free-standing monolayer WSe2 (2H) under 2% biaxial tension by dielectric-dependent range-separated hybrid r2SCAN (remark: such values missed their lab check) -> valence-band-maximum energy with respect to the vacuum level -5.84 eV
symmetric [11̄00] tilt GB on the (1 1 2̄ 11) plane in hcp Ru by RPBE (remark: the same calculation in r2SCAN missed its lab check) -> excess energy of the grain boundary per unit area 1.934 J/m²
a-Si₃N₄ with 4.3 NH₂/nm² and 4.3 NH/nm², reaction [C4H8O]* + Mo(CO)6 → [C4H8O]Mo(CO)5* + CO at a full inhibitor layer of butanal (bound by butanal → C4H8O*; 0.9 per nm²), in-plane cell area 1.16 nm² by rev-vdW-DF2//r2SCAN+rVV10 (remark: not checked against measurements; its edge-sharing tetrahedra may be unusually reactive; one patch of a glass that a learned potential made; the slab has a lower form) -> reaction energy from the separated reactants to the adsorbed products 1.46 eV
CHCHC(O)CHCC* → CCHC(O)CHCC* + H* on Rh(211) by harmonic transition-state theory on rev-vdW-DF2 (remark: this method missed its lab check on barriers) -> log₁₀ of the forward rate constant k_f (s⁻¹) at 200 °C 8.4, log₁₀ of the forward rate constant k_f (s⁻¹) at 300 °C 9.2, log₁₀ of the forward rate constant k_f (s⁻¹) at 400 °C 9.8, log10 of the backward rate constant in site⁻¹ s⁻¹ at 300 °C and unit coverages 5.8
InGaZnO₄ (amorphous, quench rate = 270 K/ps), O atom (bonded to 2 In and 1 Zn; 3.91 Å from the defect) at interstitial H (charge -1; as a hydroxyl; nearest metals Zn at 2.4 Å, Zn at 2.5 Å, In at 2.7 Å, In at 2.8 Å and Ga at 3.2 Å) by LAK on r2SCAN geometries (remark: such values missed their lab check; a learned potential made the glass; metals trap two of the electrons, and in HSE06 such forms are almost never as stable as charge +1) -> ¹⁷O quadrupole coupling C_Q (eQV_zz/h) 3.55 MHz
SiO₂ on polar 4H-SiC surfaces, O vacancy (charge 0; 3.8 Å into the amorphous SiO2 from the interface at the C face (000-1) of 4H-SiC; nearest its centre are Si at 1.4 Å, Si at 1.4 Å and O at 2.4 Å) in a stack by PBEsol on HSE06 geometries (remark: atoms' shifts narrowly missed their lab check; one small model of the interface) -> defect-induced initial-state Si 2p binding-energy shift averaged over 2 atoms 1.4 Å from the defect center 0.04 eV, defect-induced initial-state O 1s binding-energy shift averaged over 2 atoms 2.4 Å from the defect center 0.06 eV, defect-induced O 1s XPS binding energy shift in the initial-state approximation, averaged over the 3 atoms forming the lower-valued of 2 sets located 2.6 Å from the center of the defect 0.00 eV, initial-state O 1s core-level shift (CLS) in binding energy due to the defect for a single atom at 2.6 Å from its centre (higher in value of 2 inequivalent sites there) 0.04 eV, O 1s ΔBE due to the defect (initial state, single atom, r = 3.1 Å from the defect centre) 0.00 eV, O 1s ΔBE due to the defect (initial state, single atom, r = 3.3 Å from the defect centre) -0.02 eV
gaseous MoO2Cl2(OH2)⁺, doublet, cation of: aquadichlorodioxomolybdenum by ωB97X-D3(BJ) -> unpaired spin population on each terminal O of the central Mo from Hirshfeld analysis 0, lowest Hirshfeld spin population on a single Cl atom 0.49, maximum Hirshfeld spin population on a single Cl atom 0.51, Hirshfeld spin population on the aqua ligand 0.0
Al3Nb (space group I4/mmm), antisite disorder, D022 structure, long-range order parameter 0.75, where 1 is ordered and 0 random by r2SCAN on PBEsol geometries -> estimated relative weight of Al states in the Fermi-level PDOS 18 %, estimated relative weight of Nb states in the Fermi-level PDOS 82 %
gaseous Co(SiH3)(CO)2, name: dicarbonyl(silyl)cobalt by ωB97M-V//ωB97X-D3(BJ) (remark: not checked against measurements; a ground state's spin is unsure) -> adiabatic IE with rearrangement upon ionization 7.01 eV, adiabatic electron affinity 1.75 eV
amorphous oxide with a metal composition of In:Ga:Zn = 3:1:2, O atom (neighbours Ga at 1.83 Å (which has 5 O), In at 2.08 Å (4 O), In at 2.18 Å (6 O); 3.08 Å from the defect) at an O vacancy (charge +1; the missing O was bonded to 4 In; nearest metals In at 1.9 Å, In at 2.2 Å, In at 2.3 Å, In at 2.4 Å and Ga at 3.4 Å) by r²SCAN (remark: a learned potential made the glass; it may ionize in a larger cell) -> s-orbital spin population in the atom's PAW sphere 0.004 electrons, p contribution to the atom's net spin in its projector augmented-wave (PAW) sphere 0.064 electrons
amorphous In-Ga-O with In:Ga = 3:1, O atom (bonded to 3 In and 1 Ga at 1.91 to 2.28 Å), pristine, quenched model 2 by r2SCAN with semicore states (remark: such values missed their lab check; a learned potential made the glass) -> ¹⁷O quadrupole coupling C_Q (eQV_zz/h) 2.88 MHz
the second intermediate in the aqueous cleavage of the Zr-O bond of Zr(OH)3-OZr(OH)3 (a cluster model of ZrO2) by H3PO4, 3 further explicit waters, etchant at 1 mol/L, a path on which the metal first binds the new group; at this point: with the bond whole and a new group other than water on the metal by ωB97M-V/SMD//B3LYP-D4 -> Zr(central)–O(leaving) Wiberg index 0.95, intrinsic atomic orbital (IAO) charge on the Zr center 1.73 e, leaving-oxygen IAO charge -0.80 e